{"compound": "LiBO2", "space_group": "Cc", "system": "(001) surface", "method": "r²SCAN", "surface energy [J/m2]": 0.99}
{"compound": "BaMnNaO6Ta(100) surface", "space_group": "F-43m, no. 216", "method": "r²SCAN", "remark": "may be polar", "surface energy [J/m2]": 1.15}
{"compound": "Nb2O3(10-11) surface", "space_group": "R-3, no. 148", "method": "r²SCAN", "surface energy [J/m2]": 0.93}
{"compound": "Ir9MnMo2(02-21) surface", "space_group": "R-3m, no. 166", "method": "r²SCAN+rVV10", "surface energy [J/m2]": 3.18}
{"compound": "Na5LiB6O12", "space_group": "C2", "system": "(100) surface", "method": "r²SCAN", "surface energy [J/m2]": 0.77}
{"compound": "AlCoNa2O4(010) surface", "space_group": "Pc, no. 7", "method": "r²SCAN", "surface energy [J/m2]": 0.82}
{"compound": "Fe5Si3", "space_group": "I4/mcm", "system": "(101) surface", "method": "GGA-PBEsol", "surface energy [J/m2]": 2.21}
{"compound": "CuFeO5SrY(001) surface", "space_group": "P4/nmm, no. 129", "method": "r²SCAN+U", "remark": "may be polar", "surface energy [J/m2]": 1.04}